{"formula": "cadmoselite (CdSe)", "case": "Sb_{Cd}", "xc": "DD-RSH-CAM", "remark": "a further charge may be stable; a charge may not be stable", "upper limit of the stable charge-state range [e]": 3}
{"formula": "BiSbTe₃", "sg": "P2/m", "case": "Hf_{Bi}, alloy with ordered site occupancies", "xc": "r2SCAN+rVV10 with HSE06 band edges", "remark": "a further charge may be stable; this method missed its lab check", "upper limit of the stable charge-state range [e]": 1, "lowest stable charge state q [e]": 0.00}
{"formula": "InP", "case": "Moᵢ", "xc": "DD-RSH-CAM", "remark": "a lower state may be missing; a charge may not be stable; a further charge may be stable; this method missed its lab check", "upper limit of the stable charge-state range [e]": 3}
{"formula": "α-Ga₂O₃", "case": "Ti_{Ga}", "xc": "DD-RSH-CAM", "remark": "a further charge may be stable; this method missed its lab check", "upper limit of the stable charge-state range [e]": 1, "lowest stable charge state q [e]": 0.00}
{"formula": "hawleyite (CdS)", "case": "Naᵢ", "xc": "HSE06 hybrid DFT", "remark": "a lower state may be missing; this method missed its lab check", "upper limit of the stable charge-state range [e]": 1, "lowest stable charge state q [e]": 0.00}
{"formula": "ferroelectric LiTaO₃", "case": "S_{O}", "xc": "HSE06 hybrid DFT", "remark": "a further charge may be stable", "upper limit of the stable charge-state range [e]": 4, "lowest stable charge state q [e]": 0.00}
{"formula": "GaN", "case": "P_{Ga}", "xc": "r2SCAN with HSE06 band edges", "remark": "a further charge may be stable", "upper limit of the stable charge-state range [e]": 2, "lowest stable charge state q [e]": 0.00}
{"formula": "3C-SiC", "case": "W_{Si}", "xc": "HSE06 hybrid DFT", "upper limit of the stable charge-state range [e]": 2, "lowest stable charge state q [e]": 0.00}
{"formula": "bromellite (BeO)", "case": "As_{Be}", "xc": "r2SCAN with HSE06 band edges", "remark": "a further charge may be stable", "upper limit of the stable charge-state range [e]": 3, "lowest stable charge state q [e]": -5}
{"formula": "ZnO", "case": "Naᵢ", "xc": "DD-RSH-CAM", "remark": "a lower state may be missing; this method missed its lab check", "upper limit of the stable charge-state range [e]": 1, "lowest stable charge state q [e]": 0.00}
{"formula": "zinc-blende GeSi", "sg": "F-43m", "case": "interstitial Ta", "xc": "DD-RSH-CAM", "remark": "a lower state may be missing; a charge may not be stable; this method missed its lab check", "upper limit of the stable charge-state range [e]": 2}
{"formula": "alpha-Al₂O₃", "sg": "R3̄c", "case": "Si_{Al}", "xc": "DD-RSH-CAM", "remark": "this method missed its lab check", "upper limit of the stable charge-state range [e]": 1, "lowest stable charge state q [e]": -1}